Simulation summary

Crystal & Case & Theory & Result \\
\hline
MnP-type NiSi (110) twin boundary with Ni in place of Si & areal solute density 2.94 atoms/nm² & r²SCAN & d$_{min}$(Ni-Si) 2.27 Å; minimum Ni–Ni separation 2.42 Å; Bader-analysis charge state of the nickel solute (negative = electrons gained) -0.19 e; additional expansion perpendicular to the boundary plane vs. the clean boundary -0.11 Å \\
fluorite CoSi$_{2}$ Σ11 (113)[1$\bar{1}$0] symmetric tilt boundary with Ni replacing Si & areal solute density 1.07 atoms/nm² & r²SCAN & d$_{min}$(Ni-Si) 2.15 Å; d$_{min}$(Ni-Co) 2.35 Å; additional expansion perpendicular to the boundary plane vs. the clean boundary -0.02 Å \\